Calculated properties

When an O atom (bonded to 1 In and 2 Ga; 3.38 Å from the defect) at an O vacancy (charge 0; the missing O was bonded to 1 In, 1 Ga and 1 Zn; nearest metals In at 1.6 Å, Ga at 1.6 Å, Zn at 2.7 Å, Zn at 3.1 Å and Ga at 3.4 Å) in InGaZnO4 in the amorphous state is calculated with LAK on r2SCAN geometries (remark: such values missed their lab check; a learned potential made the glass; the sign means little, as η is near 1), the quadrupole coupling C_Q of ¹⁷O is -4.19 MHz. When an O atom (bonded to 2 In and 1 Ga; 3.22 Å from the defect) at an O vacancy holding one H (charge -1; as H on metal; the missing O was bonded to 1 In, 1 Ga and 2 Zn; nearest metals Zn at 1.9 Å, Zn at 1.9 Å, In at 2.5 Å, Ga at 2.9 Å and In at 3.4 Å) in non-crystalline In–Ga–Zn oxide with [In]:[Ga]:[Zn] = 1:1:2 is calculated with r2SCAN (remark: such values missed their lab check; a learned potential made the glass; it may ionize in a larger cell; metals trap two of the electrons, and in HSE06 such forms are almost never as stable as charge +1; includes a lasting rearrangement of the glass), the quadrupole coupling C_Q of ¹⁷O is 4.91 MHz and the field-gradient asymmetry η is 0.43. We ran r2SCAN on an O atom (bonded to 1 In and 3 Zn; to 2 In and 2 Zn without the defect; 2.48 Å from the defect) at interstitial H (charge -1; as a hydroxyl; nearest metals Zn at 2.4 Å, Zn at 2.5 Å, Zn at 2.6 Å, Zn at 2.6 Å and Zn at 2.7 Å) in amorphous In-Zn-O with In:Zn = 1:3 (remark: such values missed their lab check; a learned potential made the glass; it may ionize in a larger cell; metals trap two of the electrons, and in HSE06 such forms are almost never as stable as charge +1) and found that its quadrupole coupling C_Q of ¹⁷O is 1.90 MHz and its field-gradient asymmetry η is 0.53. When an O atom (bonded to 1 In, 2 Ga and 1 Zn at 1.85 to 2.45 Å) in non-crystalline In–Ga–Zn oxide with [In]:[Ga]:[Zn] = 2:2:1 (quenched sample no. 3, free of defects) is calculated with LAK on r2SCAN geometries (remark: such values missed their lab check; a learned potential made the glass; the sign means little, as η is near 1), the quadrupole coupling C_Q of ¹⁷O is -2.62 MHz. We ran LAK on r2SCAN geometries on an O atom (bonded to 2 In and 1 Zn at 1.94 to 2.08 Å) in amorphous In-Ga-Zn oxide (In:Ga:Zn = 4:1:1) (defect-free, quenched sample 2) (remark: such values missed their lab check; a learned potential made the glass) and found that its quadrupole coupling C_Q of ¹⁷O is 4.66 MHz. When an O atom (bonded to 4 Zn; 3.06 Å from the defect) at an O vacancy holding one H (charge +1; as H on metal; the missing O was bonded to 1 In and 2 Zn; nearest metals Zn at 1.8 Å, In at 2.0 Å, Zn at 3.0 Å, Zn at 3.1 Å and Ga at 3.1 Å) in non-crystalline In–Ga–Zn oxide with [In]:[Ga]:[Zn] = 1:1:4 is calculated with r2SCAN (remark: such values missed their lab check; a learned potential made the glass), the quadrupole coupling C_Q of ¹⁷O is 3.24 MHz and the field-gradient asymmetry η is 0.29. When an O atom (bonded to 3 In; 3.43 Å from the defect) at an O vacancy holding two H (charge 0; as two H on metals; the missing O was bonded to 2 In and 2 Zn; nearest metals Zn at 2.0 Å, In at 2.1 Å, In at 2.2 Å, Zn at 2.5 Å and Zn at 3.4 Å) in non-crystalline In–Ga–Zn oxide with [In]:[Ga]:[Zn] = 2:1:1 is calculated with r2SCAN (remark: such values missed their lab check; a learned potential made the glass), the quadrupole coupling C_Q of ¹⁷O is 4.18 MHz and the field-gradient asymmetry η is 0.29. When an O atom (bonded to 3 Ga; 3.63 Å from the defect) at interstitial H (charge -1; as a hydroxyl; nearest metals Ga at 2.6 Å, Ga at 2.6 Å, Ga at 2.7 Å, Ga at 2.8 Å and Ga at 2.8 Å) in amorphous In-Ga oxide (In:Ga = 1:5) is calculated with LAK on r2SCAN geometries (remark: such values missed their lab check; a learned potential made the glass; metals trap two of the electrons, and in HSE06 such forms are almost never as stable as charge +1; includes a lasting rearrangement of the glass), the quadrupole coupling C_Q of ¹⁷O is 5.13 MHz. We ran HSE06 on r2SCAN geometries on an O atom (bonded to 1 In, 1 Ga and 1 Zn at 1.82 to 2.09 Å) in non-crystalline In–Ga–Zn oxide with [In]:[Ga]:[Zn] = 4:2:3 (quenched sample no. 4, free of defects) (remark: such values missed their lab check; a learned potential made the glass) and found that its quadrupole coupling C_Q of ¹⁷O is 5.58 MHz. When an O atom (bonded to 5 Zn; 3.92 Å from the defect) at an O vacancy holding one H (charge +1; as H on metal; the missing O was bonded to 4 Zn; nearest metals Zn at 1.7 Å, Zn at 2.1 Å, Zn at 2.8 Å, Zn at 3.2 Å and Zn at 3.6 Å) in amorphous Ga-Zn oxide (Ga:Zn = 1:5) is calculated with r2SCAN (remark: such values missed their lab check; a learned potential made the glass; includes a lasting rearrangement of the glass; the sign means little, as η is near 1), the quadrupole coupling C_Q of ¹⁷O is 1.57 MHz and the field-gradient asymmetry η is 0.90. When an O atom (bonded to 1 Ga and 2 Zn; 3.92 Å from the defect) at an O vacancy (charge +2; the missing O was bonded to 2 Ga and 1 Zn; nearest metals Zn at 2.2 Å, Ga at 2.3 Å, Ga at 2.3 Å, Ga at 3.0 Å and Ga at 3.2 Å) in non-crystalline In–Ga–Zn oxide with [In]:[Ga]:[Zn] = 1:2:1 is calculated with LAK on r2SCAN geometries (remark: such values missed their lab check; a learned potential made the glass), the quadrupole coupling C_Q of ¹⁷O is 4.69 MHz. When an O atom (bonded to 4 In; 2.75 Å from the defect) at interstitial H (charge -1; as H on metal; nearest metals In at 1.8 Å, Zn at 1.9 Å, In at 2.5 Å, In at 2.8 Å and Zn at 2.8 Å) in amorphous In-Zn-O with In:Zn = 1:1 is calculated with r2SCAN (remark: such values missed their lab check; a learned potential made the glass; usually not the lowest form at this charge), the quadrupole coupling C_Q of ¹⁷O is -2.24 MHz and the field-gradient asymmetry η is 0.41.